Calculations on InB3N4 (P-6m2, hexagonal) with r2SCAN yield an electron effective mass m* of 0.26 m₀. With LDA, we obtain for MgCd3ZnTe5 (Cm, monoclinic) (+2% biaxial strain in the (001) plane) an electron effective mass m* of 0.07 m₀. With PW91, we obtain for PbTiO3 (P4mm) (remark: doubtful) an electron effective mass m* of 0.83 m₀. Calculations on CaMgOS (Cm, monoclinic) with PBEsol yield an electron effective mass m* of 0.36 m₀. Calculations on Ba3ZrTi2O9 (Amm2, orthorhombic) with PBEsol yield an electron effective mass m* of 0.74 m₀. With PBE, we obtain for ZrGeSi2O8 (Cmm2, orthorhombic) an electron effective mass m* of 0.50 m₀. Calculations on Al3B5N8 (Imm2, orthorhombic) (at 1.5 GPa) with vdW-DF-C09 yield an electron effective mass m* of 0.94 m₀. Calculations on bismuth antimonate (P2_1/c, monoclinic) (-3% biaxial strain in the (001) plane) with PBEsol yield an electron effective mass m* of 0.43 m₀. Calculations on PHF2 (P2_12_12_1, orthorhombic) (+2% biaxial strain in the (001) plane) with rev-vdW-DF2 yield an electron effective mass m* of 1.04 m₀. Calculations on SnHfO2S (P4/mmm, tetragonal) (at 2 GPa) with GLLB-SC yield an electron effective mass m* of 0.16 m₀. Calculations on ScAl3O6 (Pm, monoclinic) (on the lattice of GaAl3O6) with mBJ yield an electron effective mass m* of 2.38 m₀. Calculations on Pb2HfSnO6 (Pmm2, orthorhombic) with PBEsol yield an electron effective mass m* of 0.34 m₀. With revPBE, we obtain for sodium zinc orthosilicate (Pc, monoclinic) (+2.4% biaxial strain in the (001) plane, other dimensions held) an electron effective mass m* of 0.43 m₀. With r2SCAN, we obtain for Pb2TiSnO6 (P4/mmm, tetragonal) an electron effective mass m* of 0.30 m₀. Calculations on VLiI2F (P2/m, monoclinic) with PBEsol yield an electron effective mass m* of 1.20 m₀. Calculations on lithium chloride (P6_3/mmc, hexagonal) with PBE yield an electron effective mass m* of 0.48 m₀.